{"compound": "CsVMoCl6", "space_group": "P3m1", "method": "r2SCAN+U", "calculated Eg (direct) [eV]": 2.74}
{"compound": "CsLuOF2", "space_group": "P4/mmm", "method": "r2SCAN+rVV10", "ρ [g/cm3]": 7.04, "formation energy ΔEcp relative to the most competing phases [meV atom⁻¹]": 149, "cohesive energy (E_coh) [eV/atom]": 5.56}